First-principles data

Crystal & System & Method & Remark & Result \\
\hline
Ru(EtCp)2 adsorbed on Ru(0001) precovered with 10.1 H per nm² & slab area 1.59 × 10⁻¹⁴ cm² per cell & rev-vdW-DF2 & this method missed its lab check on clean surfaces; the search may have missed a lower arrangement of the layer & adsorption energy (negative values indicate binding) -1.25 eV; adsorption energy relative to that on the clean surface (positive = destabilized) 0.20 eV \\
HfCl$_{4}$ on clean α-Al$_{2}$O$_{3}$(0001) & 0.73 intact molecules per nm² & RPBE-D3//r²SCAN+rVV10 & not checked against measurements; at best metastable, as a reacted form is lower in r2SCAN+rVV10 & E$_{ads}$ (negative for stable adsorption) -3.69 eV \\
Zr(NMe2)4 adsorbed on hydroxylated monoclinic HfO2(-111), with 2.3 terminal OH, 2.3 bridging OH and 2.3 H2O per nm² & 0.76 intact molecules per nm² & HSE06-D3//r²SCAN+rVV10 & not checked against measurements; at best metastable, as a reacted form is lower in r2SCAN+rVV10 & E$_{ads}$ (negative for stable adsorption) -1.81 eV \\
(di-sec-butylamino)silane adsorbed on α-cristobalite SiO2(101) with 4.9 single silanols per nm² & coverage 0.61 per nm², intact & r²SCAN+rVV10 & this method missed its lab check & E$_{ads}$ (negative for stable adsorption) -0.76 eV \\
adsorbed CH$_{3}$OH on Sc–Si-terminated ScSi(010) (lattice constants ordered c < a < b) & - & optB88-vdW//rev-vdW-DF2 & the same calculation in rev-vdW-DF2 missed its lab check; the program warned about an electronic state & adsorption energy (negative values indicate binding) -1.00 eV; formation energy relative to CH$_{4}$(g), H$_{2}$O(g) and H$_{2}$(g) 0.15 eV \\
PhSH adsorbed on Mo(110), with half a layer of O in threefold hollows (2×1) & 0.89 intact molecules per nm² & rev-vdW-DF2 & not checked against measurements & E$_{ads}$ (negative for stable adsorption) -1.23 eV \\
EtSH adsorbed on bare Si0.5Ge0.5(100), with buckled dimers (p(2×2)) & 0.82 intact molecules per nm² & r²SCAN+rVV10 & this method missed its lab check; one random arrangement of the alloy & E$_{ads}$ (negative for stable adsorption) -1.41 eV \\
CH$_{3}$CHCH$_{2}$ on Si-terminated TaSi$_{2}$(10$\bar{1}$2) & - & rev-vdW-DF2 & this method missed its lab check & adsorption energy (negative values indicate binding) -1.02 eV; E$_{f}$ (vs. CH$_{4}$(g), H$_{2}$(g)) 1.81 eV \\
CH$_{3}$F on mono-H-terminated Si(100)-(2×1), both dimer atoms carrying one H each & 0.85 intact molecules per nm² & rev-vdW-DF2//r²SCAN+rVV10 & not checked against measurements & E$_{ads}$ (negative for stable adsorption) -0.22 eV \\
SiBr3I adsorbed on Mo/Si-terminated tetragonal MoSi2(110) & - & RPBE//rev-vdW-DF2 & the same calculation in rev-vdW-DF2 missed its lab check & adsorption energy (negative values indicate binding) -1.14 eV; ΔE$_{form}$ (ref. HBr(g), SiH$_{4}$(g), HI(g), H$_{2}$(g)) -3.69 eV \\
AlFI2 adsorbed on Al-terminated Al3Ta(110) & - & rev-vdW-DF2 & this method missed its lab check & adsorption energy (negative values indicate binding) -2.65 eV; formation energy referenced to solid Al and gas-phase HF, HI and H$_{2}$ -5.69 eV \\
ZnEt2 adsorbed on bare wurtzite ZnO(10-10) & 0.54 intact molecules per nm² & HSE06-D3//r²SCAN+rVV10 & not checked against measurements; at best metastable, as a reacted form is lower in r2SCAN+rVV10 & E$_{ads}$ (negative for stable adsorption) -1.77 eV \\
RuO$_{4}$ on clean Ge(100)-p(2×2) with buckled dimers & 0.78 intact molecules per nm² & ωB97M-V//r²SCAN+rVV10 & the same calculation in r2SCAN+rVV10 missed its lab check & E$_{ads}$ (negative for stable adsorption) -5.02 eV \\
AlClI$_{2}$ on Al/Sc-terminated Al$_{3}$Sc(111) & - & rev-vdW-DF2 & this method missed its lab check & adsorption energy (negative values indicate binding) -2.32 eV; formation energy referenced to solid Al and gas-phase HCl, HI and H$_{2}$ -5.13 eV \\
AlMe3 adsorbed on W(110), with half a layer of O in threefold hollows (2×1) & coverage 0.88 per nm², intact & RPA@PBEsol//r²SCAN+rVV10 & not checked against measurements; counts from the monomer, though the vapour can be largely dimers; at best metastable, as a reacted form is lower in r2SCAN+rVV10 & E$_{ads}$ (negative for stable adsorption) -1.07 eV \\
CH3CHCCCH2 adsorbed on Ru/Si-terminated CsCl-type RuSi(110) & - & RPBE//rev-vdW-DF2 & the same calculation in rev-vdW-DF2 missed its lab check & adsorption energy (negative values indicate binding) -1.00 eV; E$_{f}$ (vs. CH$_{4}$(g), H$_{2}$(g)) 6.79 eV \\
CH3CH2CH3 adsorbed on Si-terminated ZrSi2(021) (axes c < a < b) & - & RPBE//rev-vdW-DF2 & the same calculation in rev-vdW-DF2 missed its lab check & adsorption energy (negative values indicate binding) 0.21 eV; E$_{f}$ (vs. CH$_{4}$(g), H$_{2}$(g)) 1.81 eV \\
ZnEt2 adsorbed on hydroxylated monoclinic ZrO2(-111), with 4.5 bridging OH per nm² & 0.75 intact molecules per nm² & RPBE-D3//r²SCAN+rVV10 & not checked against measurements; a bond of the surface opens & E$_{ads}$ (negative for stable adsorption) -1.00 eV \\
O$_{2}$* on CH$_{2}$CHCH$_{2}$-precovered Rh(111), 3.0 CH$_{2}$CHCH$_{2}$ nm⁻² & slab area 1.01 × 10⁻¹⁴ cm² per cell & optB88-vdW//rev-vdW-DF2 & the same calculation in rev-vdW-DF2 missed its lab check on clean surfaces & adsorption energy (negative values indicate binding) -1.91 eV \\
aniline adsorbed on bare β-Si3N4(0001) & 0.67 intact molecules per nm² & RPBE-D3//r²SCAN+rVV10 & not checked against measurements; the surface is metastable, as it has a lower form & E$_{ads}$ (negative for stable adsorption) -3.33 eV \\
adsorbed atomic Cl on Co/Si-terminated, (100)-oriented CoSi predosed with O to a coverage of 10.2 × 10¹⁴ atoms/cm² & slab area 1.17 × 10⁻¹⁴ cm² per cell & optB88-vdW//rev-vdW-DF2 & the same calculation in rev-vdW-DF2 missed its lab check on clean surfaces; the surface itself rearranges; the layer rearranges into a lower form than its reference; the layer has a lower arrangement that the search missed; may include a further rebuilding of the surface & adsorption energy (negative values indicate binding) -3.79 eV; adsorption energy relative to that on the clean surface (positive = destabilized) -0.38 eV \\